the gas-phase ligand exchange Pt(CH3)3Cp + SiH3N(CH3)2 → Pt(N(CH3)2)(CH3)2Cp + SiH3CH3 by r2SCAN-D4//ωB97X-D3(BJ) (remark: not checked against measurements) -> singlet TS enthalpy relative to isolated reactants (T = 298 K) 164.0 kJ mol⁻¹
gas-phase ligand exchange Ti(N(CH3)2)2Cl2 + Si2H6 → TiH(N(CH3)2)2Cl + SiH3SiH2Cl by PW6B95-D3(BJ)//ωB97X-D3(BJ) (remark: not checked against measurements; the saddle lies below the separated products) -> singlet TS enthalpy relative to isolated reactants (T = 298 K) 106.5 kJ mol⁻¹
protolysis reaction HfCl₄(g) + (CH₃)₂NNH₂(g) → Hf(CH₃N(CH₃)NH)Cl₃(g) + HCl(g) by PW6B95-D3(BJ)//ωB97X-D3(BJ) (remark: the same calculation in ωB97M-V missed its lab check on activation energies; the saddle lies below the separated products) -> singlet TS enthalpy relative to isolated reactants (T = 298 K) 10.8 kJ mol⁻¹
gas-phase reaction Hf(MeCp)2(CH3)2 + Si(OH)(CH3)(OSiH3)2 → Hf(OSi(CH3)(OSiH3)2)(MeCp)(CH3)2 + MeCpH, second reactant: a molecular model of a silanol beside a methyl; surface modeled: a low-k organosilicate; MeCpH: 1-methylcyclopentadiene by PW6B95-D3(BJ)//ωB97X-D3(BJ) (remark: not checked against measurements; part of the path wasn't followed, so the barrier may be higher) -> singlet TS enthalpy relative to isolated reactants (T = 298 K) 49.9 kJ mol⁻¹